First-principles data

Compound  Space group  System  Theory  Remark  Result
cubic MoCr  Pm-3m, cubic  (110) facet, 12.7 Å thick  HSE12s  -  density of states within about 0.2 eV of the Fermi energy 0.496 states/eV per atom
hexagonal NbMoSi  P-62m, hexagonal  (10-10) facet, 6.0 Å thick  HSE  -  density of states within about 0.2 eV of the Fermi energy 0.443 states/eV per atom
YMnSiN  P4/nmm  -  r²SCAN  -  density of states within about 0.2 eV of the Fermi energy 0.408 states/eV per atom; degree of spin polarisation around E_F 22.76 %; highest spin magnetic moment among all atomic sites 2.005 μB
VPd  P4/nmm  -  HSE  -  density of states within about 0.2 eV of the Fermi energy 0.761 states/eV per atom
HfTi2Se  Cmcm  -  r²SCAN  -  density of states within about 0.2 eV of the Fermi energy 0.634 states/eV per atom
MoSi2-type Ti2Pd  I4/mmm, tetragonal  (101) facet, 14.7 Å thick  AM05  -  density of states within about 0.2 eV of the Fermi energy 0.940 states/eV per atom
monoclinic V4Rh  C2/m, monoclinic  (001) facet, 13.1 Å thick  r²SCAN  -  density of states within about 0.2 eV of the Fermi energy 1.013 states/eV per atom
tetragonal Ti3MoRu2  P4/mmm, tetragonal  (110) facet, 8.7 Å thick  r²SCAN+SOC  -  density of states within about 0.2 eV of the Fermi energy 0.858 states/eV per atom
Ga3Bi  P63/mmc  (10-10) surface, 11.4 Å film  OFR2  doubtful  density of states within about 0.2 eV of the Fermi energy 0.298 states/eV per atom
trigonal MgLaNi2As2  P-3m1, trigonal  (10-10) facet, 10.7 Å thick  WC  -  density of states within about 0.2 eV of the Fermi energy 0.588 states/eV per atom
trigonal Hf6In2N  P-3m1, trigonal  (0001) facet, 20.4 Å thick  LDA  -  density of states within about 0.2 eV of the Fermi energy 1.150 states/eV per atom
monoclinic HfTiGe4  C2/m, monoclinic  -  GGA-PBEsol  -  density of states within about 0.2 eV of the Fermi energy 0.543 states/eV per atom; Hill shear modulus 74.24 GPa; VRH-averaged elastic modulus E 184.2 GPa; Poisson's ratio (Voigt–Reuss–Hill average) 0.241; longitudinal sound velocity v_l (polycrystalline) 5.025 km s⁻¹; aggregate shear-wave velocity V_S 2.936 km s⁻¹